Relaxed structures from a DFT study of interstitial H in amorphous In-Hf-Zn oxide (In:Hf:Zn = 3:1:2)

They can include metastable forms and reference structures, such as a clean host or a free molecule. Learned potentials proposed many of the starting structures, and made any amorphous part.

A periodic cell (HHf10In30O85Zn20, charge +1), relaxed in r2SCAN:
146
Lattice="12.2085 0 0 0 12.2085 0 0 0 12.2085" pbc="T T T"
O 10.328 1.163 0.119
O 5.685 6.287 0.17
O 5.447 11.529 0.217
O 12.074 11.218 0.424
O 7.162 1.871 0.494
Zn 9.016 5.582 0.58
O 6.849 9.023 0.681
O 0.45 8.301 0.784
Zn 7.354 12.167 0.938
O 2.892 11.015 1.023
O 3.652 1.155 1.102
Zn 3.814 3.024 1.064
Zn 0.806 3.641 1.219
O 1.284 5.613 1.164
O 5.449 3.845 1.52
O 9.504 9.004 1.552
In 2.376 9.11 1.601
O 0.558 1.29 1.732
O 7.946 4.623 1.93
In 11.264 10 2.008
Hf 6.005 5.737 2.129
Hf 4.679 11.78 2.088
Hf 10.677 1.181 2.153
O 10.235 6.117 2.202
Zn 1.67 12.044 2.242
O 11.357 3.334 2.272
In 0.012 6.857 2.447
O 4.538 9.485 2.417
Hf 6.946 2.843 2.522
O 8.891 2.007 2.635
O 2.425 3.409 2.615
O 6.69 11.305 2.552
Hf 6.608 9.316 2.728
O 7.147 7.28 2.756
Zn 9.8 4.34 2.932
Zn 2.542 5.443 2.866
O 0.923 10.399 2.949
O 10.186 11.588 2.938
O 4.234 6.318 2.963
O 5.51 1.38 3.062
In 9.224 7.601 3.318
O 1.98 7.908 3.316
O 3.252 12.171 3.517
Zn 3.455 1.978 3.572
O 11.251 8.384 3.617
O 0.759 5.366 3.798
In 0.506 3.08 3.949
O 6.167 4.595 3.876
O 8.244 9.351 4.045
O 11.21 1.514 4.23
In 3.929 8.095 4.152
O 7.329 2.62 4.674
O 5.688 9.139 4.721
In 0.762 9.293 4.715
O 9.535 4.054 4.831
In 9.25 1.882 4.908
In 9.503 10.739 4.874
Zn 4.585 4.384 5.009
O 1.662 1.441 5.054
In 6.001 1.198 5.221
O 4.207 2.415 5.35
O 8.431 6.743 5.383
H 5.432 10.774 5.361
Zn 12.168 0.495 5.544
In 7.563 4.769 5.536
In 2.923 11.955 5.542
O 2.75 9.886 5.573
O 11.513 10.799 5.574
O 8.315 0.105 5.705
Zn 7.243 8.348 5.669
O 2.875 4.827 5.912
In 0.857 5.708 5.853
O 5.112 11.579 5.866
O 0.364 3.591 5.955
O 3.996 7.289 6.075
O 0.625 7.82 6.139
Zn 10.603 3.852 6.48
O 5.574 5.063 6.586
O 9.188 9.144 6.569
In 2.369 2.831 6.75
O 11.158 5.619 6.944
O 10.066 1.96 6.956
In 4.308 9.171 7.045
In 9.759 7.135 7.077
O 6.276 1.6 7.365
O 0.318 0.397 7.467
O 3.011 0.785 7.47
O 7.963 3.855 7.455
O 6.389 8.702 7.464
Hf 3.736 5.982 7.59
Zn 11.305 10.836 7.557
In 8.338 0.9 7.864
In 5.891 3.592 8.033
O 1.579 6.008 7.954
Hf 0.878 8.05 8.124
In 4.998 0.141 8.189
In 8.146 9.873 8.181
O 0.802 10.091 8.22
O 3.762 3.82 8.347
O 3.075 7.994 8.355
O 3.642 10.719 8.446
O 9.673 11.372 8.414
O 1.057 3.111 8.535
In 11.446 1.898 8.58
O 11.142 7.861 8.579
O 6.917 11.492 8.649
Zn 0.06 4.974 8.656
O 8.634 6.458 8.818
Hf 1.738 11.866 8.785
O 10.718 3.813 9.132
O 5.222 6.238 9.086
Zn 6.762 7.444 9.066
In 8.64 4.375 9.37
O 9 1.517 9.801
O 11.867 0.295 9.958
O 7.72 8.979 10.011
In 2.443 3.262 10.1
O 6.59 3.761 10.056
Zn 10.307 7.04 10.098
In 3.18 9.069 10.148
O 5.138 0.609 10.222
O 1.156 8.152 10.246
O 2.173 1.093 10.346
O 11.984 5.871 10.65
O 5.133 9.184 10.552
O 2.012 10.764 10.597
In 6.373 10.824 10.643
In 9.887 11.871 10.572
O 2.753 5.391 10.686
In 4.95 5.13 10.845
O 10.358 9.765 10.913
Zn 11.249 4.088 11.082
Zn 5.898 2.185 11.18
O 4.164 3.214 11.345
In 0.184 9.721 11.252
In 3.541 -0.001 11.544
O 9.343 4.152 11.454
O 0.651 3.097 11.569
Hf 1.491 6.581 11.59
O 9.185 7.078 11.635
Zn 8.812 2.286 11.69
O 8.206 11.202 11.697
In 0.365 0.963 11.821
Hf 8.687 8.984 11.938
O 3.115 7.956 12.129
Zn 5.208 8.165 12.205

A periodic cell (HHf10In30O85Zn20, charge +1), relaxed in HSE06:
146
Lattice="12.2085 0 0 0 12.2085 0 0 0 12.2085" pbc="T T T"
Zn 5.224 8.167 0.003
O 10.318 1.151 0.135
O 5.656 6.275 0.188
O 5.441 11.549 0.216
O 12.118 11.204 0.423
O 7.152 1.875 0.499
Zn 9.017 5.582 0.563
O 6.87 9.021 0.688
O 0.461 8.286 0.781
Zn 7.336 12.163 0.926
O 2.906 10.986 1.022
O 3.616 1.136 1.1
Zn 3.833 2.996 1.057
Zn 0.81 3.627 1.222
O 1.268 5.616 1.165
O 9.527 9.013 1.538
O 5.431 3.842 1.566
In 2.377 9.093 1.598
O 0.545 1.272 1.72
O 7.933 4.619 1.909
In 11.269 10.013 2.006
Hf 6.018 5.726 2.142
Hf 4.667 11.77 2.087
Hf 10.684 1.192 2.17
O 10.224 6.111 2.212
Zn 1.668 12.022 2.216
O 11.373 3.335 2.295
In 12.206 6.851 2.439
O 4.552 9.459 2.409
Hf 6.946 2.833 2.53
O 6.673 11.305 2.549
O 8.902 2.029 2.642
O 2.397 3.405 2.619
Hf 6.617 9.318 2.732
O 7.154 7.281 2.758
Zn 9.787 4.326 2.932
Zn 2.524 5.447 2.858
O 0.919 10.382 2.947
O 10.206 11.593 2.947
O 4.245 6.268 3.024
O 5.491 1.382 3.059
In 9.23 7.614 3.297
O 2.016 7.916 3.316
O 3.244 12.165 3.519
Zn 3.421 1.967 3.567
O 11.261 8.374 3.601
O 0.751 5.389 3.807
O 6.216 4.595 3.894
In 0.505 3.09 3.962
O 8.269 9.356 4.037
O 11.207 1.526 4.244
In 3.955 8.075 4.15
O 7.33 2.581 4.67
O 5.699 9.132 4.71
In 0.776 9.283 4.705
O 9.519 4.038 4.836
In 9.247 1.872 4.924
In 9.518 10.734 4.878
Zn 4.592 4.434 5.002
O 1.665 1.441 5.06
In 5.939 1.252 5.223
O 4.184 2.464 5.33
O 8.44 6.737 5.396
H 5.439 10.812 5.352
Zn 12.171 0.486 5.539
In 7.575 4.776 5.545
In 2.923 11.957 5.541
O 2.741 9.907 5.594
O 11.517 10.786 5.577
O 8.386 0.092 5.732
Zn 7.252 8.35 5.673
O 5.115 11.613 5.845
O 2.871 4.847 5.927
In 0.861 5.722 5.855
O 0.38 3.605 5.952
O 3.991 7.306 6.084
O 0.638 7.829 6.137
Zn 10.612 3.859 6.463
O 5.572 5.074 6.597
O 9.158 9.129 6.584
In 2.385 2.846 6.745
O 11.164 5.627 6.939
O 10.069 1.972 6.975
In 9.758 7.131 7.082
In 4.295 9.171 7.051
O 6.272 1.605 7.362
O 0.338 0.388 7.467
O 3.027 0.793 7.455
O 7.949 3.866 7.451
O 6.373 8.707 7.465
Hf 3.737 5.984 7.592
Zn 11.309 10.848 7.566
In 8.344 0.888 7.861
In 5.89 3.598 8.03
O 1.58 6.025 7.955
Hf 0.877 8.055 8.125
In 5.003 0.147 8.186
In 8.129 9.877 8.183
O 0.797 10.095 8.243
O 3.768 3.822 8.348
O 3.073 8.005 8.368
O 3.65 10.73 8.423
O 9.66 11.366 8.416
In 11.49 1.906 8.55
O 1.079 3.117 8.53
Zn 0.063 4.976 8.649
O 11.141 7.86 8.569
O 6.905 11.489 8.646
O 8.645 6.432 8.815
Hf 1.768 11.855 8.778
Zn 6.775 7.428 9.044
O 10.722 3.789 9.122
O 5.212 6.243 9.102
In 8.645 4.349 9.358
O 8.919 1.499 9.814
O 11.83 0.335 9.958
O 6.585 3.769 10.041
O 7.716 8.977 10.004
In 2.45 3.251 10.102
Zn 10.307 7.023 10.089
O 5.121 0.597 10.216
In 3.178 9.055 10.162
O 2.167 1.081 10.344
O 1.148 8.154 10.251
O 11.986 5.863 10.635
O 5.113 9.221 10.587
O 2.031 10.757 10.588
In 6.363 10.837 10.639
In 9.864 11.888 10.555
O 2.744 5.372 10.702
In 4.939 5.133 10.848
O 10.366 9.801 10.923
Zn 11.255 4.077 11.061
Zn 5.905 2.181 11.154
O 4.172 3.215 11.339
In 0.186 9.72 11.251
O 9.346 4.149 11.435
In 3.532 12.199 11.545
O 0.651 3.084 11.573
Hf 1.485 6.579 11.591
O 9.194 7.094 11.633
Zn 8.809 2.286 11.701
O 8.191 11.201 11.678
In 0.337 0.961 11.816
Hf 8.694 8.999 11.928
O 3.104 7.946 12.123

A periodic cell (HHf10In30O85Zn20, charge -1), relaxed in HSE06:
146
Lattice="12.2085 0 0 0 12.2085 0 0 0 12.2085" pbc="T T T"
O 10.385 1.252 0.002
O 5.42 11.55 0.108
O 5.564 6.267 0.229
Zn 5.081 8.179 0.178
O 0.017 11.214 0.315
O 7.143 1.853 0.495
Zn 9.061 5.598 0.533
O 6.905 9.067 0.513
O 0.42 8.302 0.727
Zn 7.395 12.152 0.908
O 3.688 1.204 1.011
Zn 3.795 3.084 1.067
O 1.314 5.636 1.117
O 2.981 11.003 1.066
Zn 0.838 3.645 1.16
O 9.523 8.974 1.489
In 2.353 9.107 1.545
O 0.61 1.306 1.628
O 5.464 3.774 1.605
O 7.929 4.609 1.804
In 11.282 10.017 1.875
Hf 10.738 1.264 2.038
Hf 4.68 11.939 2.027
Hf 6.106 5.641 2.092
O 4.627 8.961 2.104
O 11.445 3.423 2.246
O 10.232 6.097 2.201
Zn 1.666 12.029 2.195
In 0.009 6.845 2.386
O 6.606 11.265 2.462
O 10.281 11.67 2.507
O 8.975 2.178 2.552
Hf 6.963 2.774 2.594
O 2.424 3.386 2.602
O 7.242 7.239 2.618
Hf 6.656 9.255 2.615
Zn 2.503 5.418 2.825
Zn 9.772 4.285 2.871
O 0.923 10.367 2.875
O 5.479 1.379 3.049
O 4.312 5.939 3.172
O 2.059 7.864 3.224
In 9.271 7.638 3.272
O 11.294 8.372 3.528
O 3.27 12.162 3.492
Zn 3.488 1.997 3.619
O 0.751 5.394 3.774
In 0.53 3.113 3.929
O 6.402 4.481 3.884
In 4.024 7.86 3.984
O 8.269 9.356 3.981
O 11.288 1.541 4.13
H 9.081 0.108 4.249
O 5.708 8.952 4.472
O 7.332 2.287 4.678
In 0.712 9.346 4.665
O 9.478 3.999 4.797
In 9.312 1.826 4.851
Zn 4.632 4.431 4.925
O 1.678 1.503 5.01
In 9.273 10.755 5.111
Zn 12.158 0.452 5.44
In 6.007 0.978 5.41
O 4.251 2.462 5.362
O 8.421 6.761 5.392
O 11.385 10.796 5.55
In 7.604 4.805 5.576
Zn 7.176 8.345 5.635
In 2.927 12.091 5.567
O 2.486 10.088 5.66
In 0.836 5.748 5.814
O 0.352 3.622 5.929
O 2.862 4.886 5.879
O 3.93 7.429 5.995
O 0.604 7.857 6.059
O 4.879 11.626 6.168
O 7.818 11.847 6.342
Zn 10.585 3.88 6.422
O 5.559 5.146 6.526
O 9.047 9.131 6.6
In 2.4 2.911 6.736
In 4.214 9.427 6.814
O 9.982 1.937 6.892
O 11.146 5.655 6.866
In 9.729 7.17 7.101
O 0.278 0.402 7.37
O 7.91 3.869 7.441
O 6.22 8.878 7.378
O 2.897 0.914 7.543
O 6.214 1.686 7.48
Hf 3.708 6.101 7.495
Zn 11.244 10.905 7.567
O 1.57 6.094 7.89
In 8.232 0.993 7.951
In 5.836 3.677 8.013
Hf 0.882 8.137 8.033
In 7.91 10.145 8.004
O 3.07 8.119 8.224
In 4.922 0.2 8.266
O 3.744 3.919 8.328
O 0.705 10.158 8.306
In 11.485 1.927 8.443
O 9.612 11.424 8.447
O 1.072 3.171 8.503
O 11.174 7.906 8.503
O 3.54 10.785 8.499
Zn 0.057 5.013 8.591
O 8.85 6.339 8.816
Hf 1.704 11.924 8.777
O 10.716 3.774 9.035
O 5.143 6.327 9.032
O 6.748 11.567 8.976
Zn 6.296 7.879 9.158
In 8.633 4.348 9.35
O 8.892 1.596 9.824
O 11.826 0.362 9.864
O 7.751 9.038 9.888
O 6.545 3.87 10.038
Zn 10.339 6.974 10.002
In 3.187 9.105 10.048
In 2.462 3.282 10.07
O 4.865 0.943 10.187
O 1.161 8.164 10.159
O 2.085 1.125 10.361
O 5.143 8.98 10.52
In 9.861 11.934 10.523
O 2.719 5.452 10.61
O 11.987 5.856 10.56
O 2.065 10.788 10.603
In 4.902 5.233 10.785
In 6.435 10.602 10.79
O 10.402 9.828 10.882
Zn 11.258 4.057 10.983
In 0.216 9.742 11.132
Zn 5.851 2.273 11.184
O 4.118 3.374 11.384
O 9.371 4.159 11.407
In 3.521 0.017 11.49
O 0.67 3.137 11.517
Hf 1.465 6.613 11.522
O 9.267 7.087 11.595
In 0.365 0.984 11.734
Zn 8.776 2.328 11.716
O 8.29 11.206 11.718
Hf 8.783 8.979 11.847
O 3.023 7.996 12.036

A periodic cell (HHf10In30O85Zn20, charge -1), relaxed in r2SCAN:
146
Lattice="12.2085 0 0 0 12.2085 0 0 0 12.2085" pbc="T T T"
O 10.305 1.152 0.119
Zn 5.083 8.257 0.149
O 5.529 6.338 0.215
O 5.389 11.427 0.197
O 12.162 11.227 0.412
O 7.133 1.821 0.491
Zn 9.019 5.615 0.55
O 6.862 9.039 0.628
O 0.381 8.327 0.73
O 3.778 1.244 0.924
Zn 7.315 12.114 0.932
Zn 3.823 3.137 1.033
O 1.152 5.615 1.131
O 2.921 11.027 1.086
Zn 0.798 3.538 1.318
O 5.539 3.845 1.415
O 9.502 8.977 1.515
In 2.353 9.078 1.573
O 0.539 1.29 1.702
O 7.958 4.631 1.864
In 11.268 9.956 1.93
Hf 4.649 12.035 2.044
Hf 5.992 5.705 2.114
Hf 10.662 1.157 2.154
O 10.2 6.116 2.195
O 4.533 8.946 2.201
Zn 1.595 12.001 2.214
O 11.276 3.301 2.307
O 2.494 3.509 2.403
In 12.171 6.851 2.433
Hf 6.965 2.84 2.526
O 6.558 11.287 2.533
O 8.872 1.967 2.638
O 7.146 7.251 2.694
Hf 6.551 9.278 2.678
Zn 2.406 5.469 2.841
Zn 9.705 4.341 2.899
O 0.945 10.299 2.893
O 10.189 11.534 2.859
O 5.519 1.459 3.027
O 4.233 6.016 3.219
O 1.942 7.69 3.158
In 9.192 7.601 3.305
O 3.2 0.105 3.457
O 11.222 8.384 3.599
Zn 3.093 2.121 3.676
O 6.267 4.526 3.806
O 0.618 5.319 3.849
O 8.213 9.357 3.958
In 3.891 7.961 4.117
In 0.082 3.218 4.188
O 11.155 1.371 4.276
O 5.658 9.11 4.62
O 7.331 2.561 4.711
In 0.709 9.3 4.709
O 9.559 4.002 4.811
In 9.475 10.722 4.821
O 1.564 1.902 4.904
Zn 4.502 4.612 4.896
In 9.225 1.804 4.967
In 5.78 1.364 5.209
O 4.139 2.647 5.277
O 8.369 6.739 5.344
O 2.889 9.541 5.265
H 5.409 10.925 5.319
Zn 0.224 0.375 5.406
In 2.703 11.688 5.427
In 7.534 4.755 5.499
Zn 7.179 8.361 5.628
O 11.444 10.744 5.556
O 8.329 0.02 5.744
O 4.983 11.675 5.803
In 0.719 5.718 5.912
O 2.738 4.899 5.96
O 4.099 7.203 6.072
O 0.584 7.83 6.118
O 0.104 3.652 6.212
O 5.566 5.045 6.514
O 9.038 9.127 6.498
In 2.342 2.893 6.74
Zn 10.297 3.959 6.68
In 4.258 9.169 6.918
O 9.923 1.983 7.021
O 11.035 5.718 6.995
In 9.626 7.182 7.109
O 0.287 0.462 7.406
O 6.228 1.663 7.351
O 8.001 3.953 7.439
O 6.297 8.793 7.44
Zn 11.284 10.934 7.52
O 3.003 0.982 7.605
Hf 3.638 6.008 7.596
In 8.267 0.895 7.873
In 5.875 3.659 8.012
O 1.485 6.083 8.004
Hf 0.769 8.112 8.105
In 8.099 9.917 8.122
In 4.936 0.198 8.155
O 0.782 10.151 8.186
O 3.016 8.043 8.267
O 3.601 10.75 8.339
O 3.755 3.922 8.364
O 9.635 11.377 8.406
In 11.476 1.958 8.471
O 1.062 3.169 8.582
O 11.045 8.032 8.558
O 6.848 11.512 8.609
Zn 0.013 4.98 8.665
Hf 1.746 11.939 8.707
O 8.719 6.44 8.88
O 10.673 3.797 9.129
O 5.13 6.311 9.091
Zn 6.316 7.816 9.24
In 8.599 4.415 9.414
O 8.819 1.502 9.848
O 11.81 0.353 9.91
O 6.562 3.814 10.04
Zn 10.271 7.04 10.045
O 7.696 9.05 9.972
In 2.434 3.271 10.12
In 3.152 9.052 10.076
O 5.125 0.598 10.218
O 1.1 8.165 10.198
O 2.126 1.097 10.373
O 5.136 9.1 10.499
O 2.043 10.77 10.54
In 9.84 11.919 10.538
O 11.91 5.889 10.612
In 6.344 10.841 10.619
O 2.691 5.407 10.711
In 4.904 5.185 10.834
O 10.347 9.842 10.936
Zn 11.234 4.078 11.084
Zn 5.869 2.196 11.185
In 0.179 9.762 11.19
O 4.173 3.263 11.301
O 9.335 4.139 11.471
In 3.511 12.153 11.502
O 0.62 3.121 11.608
Hf 1.402 6.593 11.574
O 9.167 7.104 11.616
Zn 8.771 2.28 11.708
O 8.177 11.212 11.68
In 0.33 0.989 11.778
Hf 8.682 9.006 11.913
O 3.014 7.99 12.038

A periodic cell (HHf10In30O85Zn20, charge -1), relaxed in HSE06:
146
Lattice="12.2085 0 0 0 12.2085 0 0 0 12.2085" pbc="T T T"
O 10.3 1.139 0.145
O 5.527 6.314 0.214
Zn 5.098 8.239 0.154
O 5.394 11.46 0.188
O 0.009 11.218 0.412
O 7.131 1.819 0.49
Zn 9.032 5.621 0.537
O 6.879 9.037 0.63
O 0.395 8.326 0.728
O 3.738 1.233 0.909
Zn 7.305 12.107 0.928
Zn 3.843 3.122 1.029
O 1.12 5.617 1.126
O 2.954 10.986 1.089
Zn 0.794 3.526 1.332
O 5.544 3.842 1.437
O 9.531 8.989 1.501
In 2.369 9.047 1.571
O 0.531 1.273 1.698
O 7.967 4.624 1.845
In 11.291 9.956 1.924
Hf 4.643 12.053 2.034
Hf 6.007 5.694 2.12
Hf 10.673 1.162 2.181
O 10.206 6.12 2.206
O 4.55 8.867 2.187
Zn 1.598 11.969 2.174
O 11.287 3.295 2.345
O 2.5 3.522 2.379
In 12.176 6.846 2.443
Hf 6.978 2.836 2.53
O 6.528 11.268 2.527
O 8.878 1.966 2.649
O 7.17 7.244 2.684
Hf 6.551 9.263 2.679
Zn 2.402 5.472 2.832
Zn 9.7 4.342 2.901
O 0.963 10.264 2.893
O 10.227 11.526 2.868
O 5.53 1.457 3.016
O 1.976 7.641 3.122
O 4.251 5.98 3.254
In 9.205 7.617 3.282
O 3.186 0.131 3.434
O 11.238 8.379 3.591
Zn 3.037 2.137 3.678
O 6.315 4.526 3.806
O 0.61 5.32 3.87
O 8.232 9.36 3.944
In 3.901 7.932 4.117
In 0.029 3.24 4.244
O 11.147 1.369 4.303
O 5.667 9.075 4.603
O 7.332 2.539 4.713
In 0.691 9.32 4.723
O 9.56 3.99 4.819
In 9.48 10.723 4.814
O 1.538 1.968 4.925
Zn 4.509 4.629 4.901
In 9.223 1.803 4.991
In 5.748 1.402 5.197
O 2.909 9.517 5.233
O 4.125 2.673 5.254
H 5.422 10.964 5.312
Zn 0.244 0.38 5.423
O 8.375 6.734 5.355
In 2.703 11.649 5.379
In 7.544 4.763 5.5
Zn 7.18 8.355 5.633
O 11.426 10.725 5.572
O 8.371 0.009 5.755
O 4.978 11.71 5.769
In 0.717 5.73 5.92
O 2.722 4.898 5.991
O 4.085 7.196 6.083
O 0.613 7.844 6.115
O 0.072 3.676 6.255
O 5.579 5.039 6.513
O 8.998 9.115 6.511
In 2.349 2.9 6.747
Zn 10.266 3.982 6.708
In 4.235 9.158 6.912
O 9.91 1.979 7.045
O 11.038 5.75 6.985
In 9.618 7.188 7.116
O 6.229 1.668 7.343
O 0.295 0.46 7.422
O 8.011 3.971 7.432
O 6.265 8.812 7.441
Zn 11.282 10.944 7.536
O 3.017 1.026 7.64
Hf 3.623 6.004 7.608
In 8.268 0.883 7.88
In 5.88 3.659 8.003
O 1.482 6.104 8.009
In 4.936 0.208 8.139
Hf 0.76 8.121 8.108
In 8.081 9.923 8.125
O 0.782 10.157 8.198
O 3.01 8.057 8.278
O 3.602 10.769 8.277
In 11.498 1.968 8.45
O 3.772 3.935 8.375
O 9.617 11.37 8.414
O 11.037 8.056 8.546
O 1.079 3.174 8.591
Zn 0.018 4.973 8.647
O 6.837 11.515 8.603
Hf 1.779 11.937 8.692
O 8.756 6.413 8.878
O 10.67 3.785 9.11
O 5.104 6.329 9.112
Zn 6.263 7.86 9.241
In 8.598 4.407 9.412
O 11.761 0.401 9.92
O 8.761 1.483 9.863
O 6.563 3.821 10.015
Zn 10.281 7.032 10.035
O 7.685 9.061 9.968
In 2.438 3.254 10.13
In 3.145 9.028 10.093
O 5.106 0.582 10.202
O 1.087 8.169 10.204
O 2.108 1.083 10.384
O 5.12 9.131 10.513
O 2.075 10.762 10.522
In 9.821 11.932 10.531
O 11.914 5.882 10.592
In 6.339 10.857 10.615
O 2.679 5.383 10.73
In 4.892 5.18 10.829
O 10.362 9.876 10.95
Zn 11.241 4.075 11.06
Zn 5.878 2.186 11.16
In 0.187 9.764 11.193
O 4.184 3.259 11.289
O 9.339 4.138 11.454
In 3.505 12.145 11.498
O 0.612 3.111 11.618
Hf 1.391 6.585 11.575
O 9.181 7.123 11.615
Zn 8.779 2.279 11.722
O 8.167 11.211 11.667
In 0.305 0.993 11.777
Hf 8.69 9.021 11.906
O 3.009 7.971 12.024
